- Mg2PdO4 (Cmmm): DFT (LDA) (remark: without LO-TO splitting) highest optical phonon frequency at Γ 614 cm-1
- In5GaP5As (P3m1), +2% biaxial strain in the (11-20) plane, other dimensions held: GFN1-xTB (tight binding) (remark: without LO-TO splitting) highest optical phonon frequency at Γ 338 cm-1
- Mg6Ti2NbPb3 (C2/m): MACE-MPA-0 (machine-learned potential) (remark: without LO-TO splitting) highest optical phonon frequency at Γ 259 cm-1
- Zr2RhZn (Fm-3m): DFT-PBEsol (remark: without LO-TO splitting) highest optical phonon frequency at Γ 186 cm-1